When a L12 titanium trialuminide(111) slab (space group Pm-3m, no. 221) (4.6 Å thick film) is calculated with BLYP (remark: doubtful: it includes the strain energy of another functional's geometry), the surface energy is 0.71 J/m2. When a cubic NiSeS(001) slab (space group P213, no. 198) (5.7 Å thick film) is calculated with MACE-MPA-0 (machine-learned potential), the surface energy is 0.14 J/m2. When a rhombohedral TiCu2Al4(11-20) slab (space group R3m, no. 160) (5.6 Å thick film) is calculated with EAM (force field), the surface energy is 1.25 J/m2. When the (110) surface of SrCaPtAu (space group F-43m) (10.2 Å film) is calculated with PBEsol, the surface energy is 0.63 J/m2. When a cubic MnRuCoSi(110) slab (space group F-43m, no. 216) (4.0 Å thick film) is calculated with MACE-MPA-0 (machine-learned potential), the surface energy is 1.79 J/m2. When a tetragonal Sc2NbZn(110) slab (space group P4/mmm, no. 123) (8.7 Å thick film) is calculated with BLYP (remark: doubtful: it includes the strain energy of another functional's geometry), the surface energy is 1.02 J/m2. When a trigonal Eu2O2S(10-11) slab (space group P-3m1, no. 164) (8.9 Å thick film) is calculated with SevenNet-0 (machine-learned potential), the surface energy is 0.95 J/m2. We ran HSE06 on a hexagonal NbNi3(10-10) slab (space group P63/mmc, no. 194) (8.8 Å thick film) (remark: doubtful: it includes the strain energy of another functional's geometry) and found that its surface energy is 2.41 J/m2. We ran PET-OMAD-S (machine-learned potential) on the (100) surface of BaPdAlSi2 (space group I-4m2) (8.6 Å film) and found that its surface energy is 0.89 J/m2. We ran r²SCAN+SOC on a tetragonal TaPt8(001) slab (space group I4/mmm, no. 139) (5.9 Å thick film) (remark: doubtful: it includes the strain energy of another functional's geometry) and found that its surface energy is 2.36 J/m2. When a trigonal Zn2Al3(0001) slab (space group P-3m1, no. 164) (11.5 Å thick film) is calculated with PBEsol, the surface energy is 0.79 J/m2. We ran optB88-vdW on a monoclinic Ni7Zn3(110) slab (space group C2/m, no. 12) (10.3 Å thick film) (remark: doubtful: it includes the strain energy of another functional's geometry) and found that its surface energy is 2.60 J/m2. When the (11-20) surface of Au2In2SnBi (space group R3m) (6.9 Å film) is calculated with PBEsol, the surface energy is 0.61 J/m2. When a monoclinic Pd2TeSe2S(100) slab (space group P21, no. 4) (12.2 Å thick film) is calculated with r²SCAN (remark: doubtful: it includes the strain energy of another functional's geometry), the surface energy is 0.44 J/m2. When a tetragonal LaNiCuSi2(100) slab (space group P4/nmm, no. 129) (6.1 Å thick film) is calculated with r²SCAN, the surface energy is 1.53 J/m2. When the (001) surface of La2NiAgZn (space group P21/m) (20.7 Å film) is calculated with PBEsol, the surface energy is 0.81 J/m2. We ran PBEsol on the (100) surface of In2Ga2S5Se (space group C2) (4.6 Å film) and found that its surface energy is 0.34 J/m2. We ran PBEsol on a rhombohedral SrIn2SnO6(11-20) slab (space group R-3, no. 148) (5.5 Å thick film) and found that its surface energy is 0.94 J/m2. When the (010) surface of CaRhZn (space group Pnma) (4.4 Å film) is calculated with PBEsol, the surface energy is 0.93 J/m2. We ran PET-OMat-S+D3(BJ) (machine-learned potential) on an orthorhombic Hg3STe2(100) slab (space group Cmc21, no. 36) (6.7 Å thick film) and found that its surface energy is 0.26 J/m2. We ran PBEsol on a tetragonal Sr2CuO2ClBr(100) slab (space group I4mm, no. 107) (5.9 Å thick film) and found that its surface energy is 0.95 J/m2. We ran MACE-MPA-0+D3(BJ) (machine-learned potential) on a monoclinic KHO(010) slab (space group P21/c, no. 14) (3.9 Å thick film) and found that its surface energy is 0.36 J/m2. When a (010)-oriented surface of monoclinic titanium orthosilicate (TiSiO4) (space group P21/c, no. 14) (8.8 Å thick film) is calculated with LDA+U (remark: doubtful: it includes the strain energy of another functional's geometry), the surface energy is 1.48 J/m2. When a monoclinic Ba2CaUO6(010) slab (space group P21/c, no. 14) (12.2 Å thick film) is calculated with r²SCAN+D3(BJ), the surface energy is 1.33 J/m2.